Calculated properties

compound; space group; system; theory; remark; result
Ba8AgAs5; I-4; Ge substituting for As (site 1 of 2), 10% Ge; hybrid DFT (HSE06); doubtful: differences from other cells or methods may come from unequal k-meshes, smearings or other settings; maximum spin magnetic moment on a single atom 0.242 μ_B
In2PAs; Cm; neutral As vacancy defect (v_As) (site 3 of 4), 32-site supercell, all Δμ = 0 relative to the elemental phases; PET-OMAD-S (machine-learned potential); -; ΔE_f 2.31 eV
cubic BiRb3(110) slab; -; film thickness 12.6 Å; DFT (r2SCAN); -; ionization energy 2.43 eV
Cu3Au-type Ir3Ta(311) slab; -; film thickness 7.0 Å; MS-PBEl; -; electronic density of states near the Fermi level (within about 0.2 eV) 0.929 states/eV per atom
Mo14WNb; P4/mmm; -; MS1; -; electronic density of states near the Fermi level (within about 0.4 eV) 0.552 states/eV per atom
ThCs2I6; P-3m1; -; DFT-PBEsol; doubtful; CBM effective mass 1.48 m_0
Bi2ZnSc6(10-10) slab; P-62m; film thickness 6.7 Å; hybrid DFT (HSE06); doubtful: it includes the strain energy of another functional's geometry; surface energy 0.99 J/m^2
Al3Zn4AgY2; P-4m2; neutral Zn vacancy defect (v_Zn) (site 3 of 3), 30-atom supercell; DFT (LDA); -; electronic density of states near the Fermi level (within about 0.4 eV) 0.473 states/eV per atom
BiIn2Mg; P4/mmm; neutral interstitial C (C_i), 32-site supercell, all Δμ = 0 relative to the elemental phases; DFT (LDA); doubtful: it includes the strain energy of another functional's geometry; ΔE_f 3.60 eV
Sn3Zr5P; P63/mcm; Cd replacing Sn (Cd_Sn), 1/12 substitution; DFT (r2SCAN); -; electronic density of states near the Fermi level (within about 0.4 eV) 0.542 states/eV per atom
PtV3Hf2; R-3m; Pd replacing Pt (Pd_Pt), 1/4 substitution; vdW-DF2; doubtful: it includes the strain energy of another functional's geometry; substitution energy E_sub 1.27 eV
Ni5Nb3Sb5(100) slab; C2; film thickness 4.6 Å; HISS+SOC; -; calculated band gap 0.00 eV
Ag2GeS2Te; Imm2; (100) surface, 8.3 Å film; DFT-PBEsol; -; calculated direct band gap 0.772 eV
GaInPAs; P-4m2; Ge replacing P (Ge_P) (next to 4 In), 1/8 substitution; hybrid DFT (HSE06); doubtful; total spin moment per cell 1 μ_B
Ni12Co3Fe; P4/mmm; -; PET-OMat-S (machine-learned potential); -; bulk elastic modulus 181 GPa
ScCuSSe; C2/m; -; DFT (r2SCAN); -; calculated band gap 1.00 eV